First-principles data

compound & case & functional & remark & result \\
\hline
wurtzite AlN with Ca on 8.33% of the cation sites and Hf on 8.33% of the cation sites & (0001) film at +1% biaxial strain, one quasi-random Al40Ca4Hf4N48 cell, uniform polarization reversal through the layered hexagonal structure & LDA & not checked against measurements & switching barrier E$_{b}$ 257.8 meV per formula unit; ΔE(reversed − initial), same dopant site occupancy 13.3 meV per formula unit; P$_{sp}$ (half the switching charge along c) 117.1 μC/cm² \\
orthorhombic (oIII, Pca2_1) HfO$_{2}$ with 3.12% of its oxygen sites left vacant without charge compensation & (001) film at -2% biaxial strain, Hf32O62 cell, lowest unconstrained path found for polarization reversal in 32 formula units & LDA & not checked against measurements; a path that begins at a vacancy wasn't tried & switching barrier E$_{b}$ 33.7 meV per formula unit \\
HfO$_{2}$:Ti (Pca2₁, Ti on 12.5% of cation sites) & uniform cation-plane-crossing switching path through Pbcm (oxygen crosses), (001) film, ε$_{biax}$ = -2%, one quasirandom Hf$_{28}$Ti$_{4}$O$_{64}$ cell & r2SCAN+rVV10 & not checked against measurements & switching barrier E$_{b}$ 120.1 meV per formula unit; ΔE(reversed − initial), same dopant site occupancy 0.0 meV per formula unit; P$_{sp}$ (half the switching charge along c) 66.0 μC/cm² \\
Ca and Si co-doped wurtzite AlN (16.7% and 16.7% of cation sites, respectively) & (0001) layer under equibiaxial strain of +2%, one Al$_{32}$Ca$_{8}$Si$_{8}$N$_{48}$ special quasi-random cell, domain-wall-free polarity inversion through the h-BN-like layered structure & HSE06 on r2SCAN+rVV10 geometries & not checked against measurements & switching barrier E$_{b}$ 368.8 meV per formula unit \\
Sr and Sn co-doped wurtzite GaN (4.17% and 4.17% of cation sites, respectively) & stress-free, one Ga$_{44}$Sr$_{2}$Sn$_{2}$N$_{48}$ SQS, most favourable unconstrained ferroelectric reversal path identified in a cell of 48 f.u. & HSE06 on r2SCAN+rVV10 geometries & not checked against measurements & switching barrier E$_{b}$ 96.1 meV per formula unit \\
Al$_{0.75}$Sc$_{0.25}$N (wurtzite), O content 6.25% of anion sites, compensating cation vacancies 2.08% of cation sites & (0001) layer under equibiaxial strain of +3%, one Al$_{35}$Sc$_{12}$N$_{45}$O$_{3}$ special quasi-random cell, domain-wall-free polarity inversion through the h-BN-like layered structure & HSE06 on r2SCAN+rVV10 geometries & not checked against measurements & switching barrier E$_{b}$ 111.5 meV per formula unit \\
Zn-substituted polar orthorhombic Hf$_{0.5}$Zr$_{0.5}$O$_{2}$ with Zn on 3.12% of cation sites and 1.56% of the O sites vacant to compensate it & (001) thin film, 0% epitaxial strain, one Zr$_{16}$Hf$_{15}$ZnO$_{63}$ SQS supercell, lowest unconstrained path found for ferroelectric switching of 32 f.u. & r2SCAN & not checked against measurements; the path passes a structure below both polar states & switching barrier E$_{b}$ 35.2 meV per formula unit \\
wurtzite Al0.75Sc0.25N with Si on 6.25% of the cation sites and compensating vacancies on 2.08% of the cation sites & (0001) film at -1% biaxial strain, one quasi-random Al32Sc12Si3N48 cell, lowest unconstrained path found for polarization reversal in 48 formula units & HSE06 on r2SCAN+rVV10 geometries & not checked against measurements & switching barrier E$_{b}$ 68.0 meV per formula unit \\
Mg and Si co-doped wurtzite AlN (16.7% and 16.7% of cation sites, respectively) & (0001) layer under equibiaxial strain of -2%, one Al$_{32}$Mg$_{8}$Si$_{8}$N$_{48}$ special quasi-random cell, domain-wall-free polarity inversion through the h-BN-like layered structure & r2SCAN+rVV10 & not checked against measurements & switching barrier E$_{b}$ 576.9 meV per formula unit; ΔE(reversed − initial), same dopant site occupancy 0.7 meV per formula unit; P$_{sp}$ (half the switching charge along c) 144.2 μC/cm² \\
La,W-codoped polar orthorhombic Hf$_{0.5}$Zr$_{0.5}$O$_{2}$ (Pca2₁) with 6.25% La and 3.12% W on the cation sites & unstressed, a single quasi-random Zr$_{15}$Hf$_{14}$La$_{2}$WO$_{64}$ supercell, uniform P reversal in which polar and spacer layers trade places & PBEsol & not checked against measurements & switching barrier E$_{b}$ 35.6 meV per formula unit; ΔE(reversed − initial), same dopant site occupancy 1.9 meV per formula unit; P$_{sp}$ (half the switching charge along c) 51.9 μC/cm² \\
Hf$_{0.5}$Zr$_{0.5}$O$_{2}$:Sn (Pca2₁, Sn on 6.25% of cation sites) & (111) thin film, +2% epitaxial strain, one Hf$_{15}$Zr$_{15}$Sn$_{2}$O$_{64}$ SQS supercell, lowest unconstrained path found for ferroelectric switching of 32 f.u. & LDA & not checked against measurements & switching barrier E$_{b}$ 35.6 meV per formula unit \\
polar orthorhombic (Pca21) HfO2 with Gd on 6.25% of the cation sites and compensating vacancies on 1.56% of the O sites & (001) film at -3% biaxial strain, one quasi-random Hf30Gd2O63 cell, lowest unconstrained path found for polarization reversal in 32 formula units & HSE06 on r2SCAN+rVV10 geometries & not checked against measurements; the path passes a structure below both polar states & switching barrier E$_{b}$ 25.7 meV per formula unit \\
ZnO (wurtzite), Cd content 25% of cation sites & (0001) thin film, +3% epitaxial strain, one Zn$_{36}$Cd$_{12}$O$_{48}$ SQS supercell, lowest unconstrained path found for ferroelectric switching of 48 f.u. & r2SCAN+rVV10 & not checked against measurements & switching barrier E$_{b}$ 43.0 meV per formula unit \\
Zn,W-codoped polar orthorhombic Hf$_{0.5}$Zr$_{0.5}$O$_{2}$ (Pca2₁) with 3.12% Zn and 3.12% W on the cation sites & zero stress, single Hf$_{15}$Zr$_{15}$ZnWO$_{64}$ SQS, homogeneous polarization switching via the tetragonal phase & r2SCAN & not checked against measurements; the tetragonal structure is no minimum here, so the path may pass by others & switching barrier E$_{b}$ 50.2 meV per formula unit; ΔE(reversed − initial), same dopant site occupancy -0.1 meV per formula unit; P$_{sp}$ (half the switching charge along c) 50.6 μC/cm² \\
wurtzite AlN with Si on 8.33% of the cation sites and C on 8.33% of the anion sites & stress-free, one Al$_{44}$Si$_{4}$C$_{4}$N$_{44}$ SQS, most favourable unconstrained ferroelectric reversal path identified in a cell of 48 f.u. & PBEsol & not checked against measurements & switching barrier E$_{b}$ 95.8 meV per formula unit \\
Er-substituted polar orthorhombic ZrO$_{2}$ with Er on 6.25% of cation sites and 1.56% of the O sites vacant to compensate it & (111) thin film, +2% epitaxial strain, one Zr$_{30}$Er$_{2}$O$_{63}$ SQS supercell, lowest unconstrained path found for ferroelectric switching of 32 f.u. & r2SCAN & not checked against measurements & switching barrier E$_{b}$ 9.7 meV per formula unit \\
Zn and Si co-doped wurtzite GaN (8.33% and 8.33% of cation sites, respectively) & (0001) thin film, 0% epitaxial strain, one Ga$_{40}$Zn$_{4}$Si$_{4}$N$_{48}$ SQS supercell, lowest unconstrained path found for ferroelectric switching of 48 f.u. & r2SCAN+rVV10 & not checked against measurements & switching barrier E$_{b}$ 109.3 meV per formula unit \\
Sc-substituted polar orthorhombic HfO$_{2}$ with Sc on 6.25% of cation sites and 1.56% of the O sites vacant to compensate it & film orientation (111), biaxial strain 0%, one Hf$_{30}$Sc$_{2}$O$_{63}$ SQS, switching path: uniform, via tetragonal & r2SCAN & not checked against measurements & switching barrier E$_{b}$ 68.1 meV per formula unit; ΔE(reversed − initial), same dopant site occupancy 5.9 meV per formula unit; P$_{sp}$ (half the switching charge along c) 48.7 μC/cm² \\
wurtzite-type ZnO containing La at 12.5% of cation sites and charge-balancing cation vacancies at 6.25% of cation sites & stress-free, one Zn$_{39}$La$_{6}$O$_{48}$ SQS, most favourable unconstrained ferroelectric reversal path identified in a cell of 48 f.u. & HSE06 on r2SCAN+rVV10 geometries & not checked against measurements & switching barrier E$_{b}$ 50.9 meV per formula unit \\
polar orthorhombic (Pca21) HfO2 with Ti on 6.25% of the cation sites & (001) film at 0% biaxial strain, one quasi-random Hf30Ti2O64 cell, uniform polarization reversal with the polar and spacer layers swapping roles & r2SCAN & not checked against measurements & switching barrier E$_{b}$ 34.0 meV per formula unit; ΔE(reversed − initial), same dopant site occupancy 0.0 meV per formula unit; P$_{sp}$ (half the switching charge along c) 51.2 μC/cm² \\
wurtzite ZnO with 2.08% of the anions replaced by S & free of stress, Zn$_{48}$O$_{47}$S per cell, easiest unconstrained route found for 180° polarization switching in 48 formula units & LDA & not checked against measurements & switching barrier E$_{b}$ 63.6 meV per formula unit \\
polar orthorhombic (Pca21) Hf0.5Zr0.5O2 & (011) film at +1% biaxial strain, one quasi-random Hf16Zr16O64 cell, uniform polarization reversal through the tetragonal structure & r2SCAN & not checked against measurements & switching barrier E$_{b}$ 63.1 meV per formula unit; P$_{sp}$ (half the switching charge along c) 49.0 μC/cm² \\
polar orthorhombic (Pca21) ZrO2 with Zn on 6.25% of the cation sites and Mo on 6.25% of the cation sites & stress-free, one quasi-random Zr28Zn2Mo2O64 cell, uniform polarization reversal with oxygen crossing the cation planes, through Pbcm & r2SCAN+rVV10 & not checked against measurements & switching barrier E$_{b}$ 107.3 meV per formula unit; ΔE(reversed − initial), same dopant site occupancy 3.8 meV per formula unit; P$_{sp}$ (half the switching charge along c) 68.8 μC/cm² \\
Gd-substituted polar orthorhombic Hf$_{0.5}$Zr$_{0.5}$O$_{2}$ with Gd on 12.5% of cation sites and 3.12% of the O sites vacant to compensate it & (001) thin film, -2% epitaxial strain, one Hf$_{14}$Zr$_{14}$Gd$_{4}$O$_{62}$ SQS supercell, lowest unconstrained path found for ferroelectric switching of 32 f.u. & HSE06 on r2SCAN+rVV10 geometries & not checked against measurements & switching barrier E$_{b}$ 55.5 meV per formula unit \\